{"formula": "copper lead fluoride CuPbF6", "sg": "No. 2", "xc": "DFT-PBEsol", "longest center-to-vertex distance in the F coordination polyhedron [Å]": 2.122}
{"formula": "α-PbF2", "case": "+3.6% biaxial strain in the (001) plane", "xc": "DFT-PBEsol", "remark": "doubtful", "longest center-to-vertex distance in the F coordination polyhedron [Å]": 2.642}
{"formula": "CdZnH2F2", "sg": "Cmmm", "xc": "DFT-PBEsol", "longest center-to-vertex distance in the F coordination polyhedron [Å]": 1.938}
{"formula": "thallium indium bismuth fluoride TlInBi2F8", "sg": "No. 8", "case": "-0.5% uniaxial strain along [100]", "xc": "DFT-PBE", "longest center-to-vertex distance in the F coordination polyhedron [Å]": 2.480, "average Poisson strain [%]": 0.142}
{"formula": "CuNiF4", "sg": "Cmmm", "case": "+1.5% uniaxial strain along [100]", "xc": "DFT-PBE", "remark": "doubtful", "longest center-to-vertex distance in the F coordination polyhedron [Å]": 2.086, "average Poisson strain [%]": -0.452}
{"formula": "sodium cobalt fluoride NaCoF4", "sg": "No. 65", "case": "-1.5% biaxial strain in the (001) plane", "xc": "DFT-PBEsol", "longest center-to-vertex distance in the F coordination polyhedron [Å]": 2.009, "out-of-plane strain ε⊥ for the (001) orientation [%]": 0.854}
{"formula": "Co3Li4OF8", "sg": "No. 8", "case": "-1% biaxial strain in the (100) plane", "xc": "DFT (r2SCAN)", "longest center-to-vertex distance in the F coordination polyhedron [Å]": 2.225, "out-of-plane strain ε⊥ for the (100) orientation [%]": 0.751}
{"formula": "Cd3F2Br2Cl2", "sg": "Fmmm", "case": "+2% uniaxial strain along [010]", "xc": "DFT-PBEsol", "longest center-to-vertex distance in the F coordination polyhedron [Å]": 2.114, "average Poisson strain [%]": -0.462}
{"formula": "sodium lithium silver fluoride Na2LiAg2F5", "sg": "No. 44", "case": "at 3 GPa", "xc": "DFT-PBE", "longest center-to-vertex distance in the F coordination polyhedron [Å]": 2.457, "(V − V0)/V0 [%]": -5.179}
{"formula": "Zn3Ge3P4F4", "sg": "No. 44", "xc": "DFT-PBE", "remark": "doubtful", "longest center-to-vertex distance in the F coordination polyhedron [Å]": 2.066}
{"formula": "Ag2FBr", "sg": "No. 38", "xc": "DFT-PBEsol", "remark": "doubtful: the cell's symmetry or starting geometry may have kept it from a lower structure", "longest center-to-vertex distance in the F coordination polyhedron [Å]": 2.575}
{"formula": "sodium lithium fluoride Na5LiF6", "sg": "No. 12", "case": "-1% uniaxial strain along [100]", "xc": "DFT-PBE", "longest center-to-vertex distance in the F coordination polyhedron [Å]": 2.381, "average Poisson strain [%]": 0.255}
{"formula": "MnCoF4", "sg": "Cmmm", "case": "-1.6% uniaxial strain along [100]", "xc": "DFT-PBEsol", "longest center-to-vertex distance in the F coordination polyhedron [Å]": 2.094, "average Poisson strain [%]": 0.388}
{"formula": "PHF2", "sg": "P212121", "xc": "r²SCAN+D3(BJ)", "longest center-to-vertex distance in the F coordination polyhedron [Å]": 1.611}
{"formula": "VOF3", "sg": "Pnc2", "case": "-0.75% biaxial strain in the (100) plane", "xc": "PBE+D3(BJ)", "longest center-to-vertex distance in the F coordination polyhedron [Å]": 1.913, "out-of-plane strain ε⊥ for the (100) orientation [%]": 0.117}
{"formula": "GeF2", "sg": "P212121", "xc": "rev-vdW-DF2", "longest center-to-vertex distance in the F coordination polyhedron [Å]": 1.917}
{"formula": "cobalt palladium fluoride CoPdF4", "sg": "No. 65", "case": "+1% biaxial strain in the (001) plane", "xc": "DFT-PBE", "longest center-to-vertex distance in the F coordination polyhedron [Å]": 2.247, "out-of-plane strain ε⊥ for the (001) orientation [%]": -1.118}
{"formula": "orthorhombic BiF3", "case": "-3% biaxial strain in the (001) plane", "xc": "DFT-PBE", "longest center-to-vertex distance in the F coordination polyhedron [Å]": 3.109, "out-of-plane strain ε⊥ for the (001) orientation [%]": 5.341}
{"formula": "cobalt zinc fluoride Co3ZnF8", "sg": "No. 10", "case": "-3% uniaxial strain along [010]", "xc": "DFT-PBE", "longest center-to-vertex distance in the F coordination polyhedron [Å]": 2.068, "average Poisson strain [%]": 1.266}
{"formula": "Y2PF3", "sg": "No. 65", "case": "at 6 GPa", "xc": "DFT (r2SCAN)", "longest center-to-vertex distance in the F coordination polyhedron [Å]": 2.153, "(V − V0)/V0 [%]": -7.956}
{"formula": "Zr2Pb2N3F3", "sg": "No. 47", "xc": "DFT-PBE", "longest center-to-vertex distance in the F coordination polyhedron [Å]": 2.329}
{"formula": "CsHClF", "sg": "No. 46", "case": "-1% biaxial strain in the (010) plane", "xc": "DFT-PBEsol", "longest center-to-vertex distance in the F coordination polyhedron [Å]": 1.031}
{"formula": "lithium manganese fluoride Li2MnF5", "sg": "No. 15", "case": "-1% uniaxial strain along [010]", "xc": "DFT-PBEsol", "remark": "not the ground state", "longest center-to-vertex distance in the F coordination polyhedron [Å]": 2.335, "average Poisson strain [%]": 0.413}
{"formula": "lithium cobalt fluoride LiCoF4", "sg": "No. 14", "case": "+2% uniaxial strain along [010]", "xc": "DFT-PBE", "longest center-to-vertex distance in the F coordination polyhedron [Å]": 2.042, "average Poisson strain [%]": -0.658}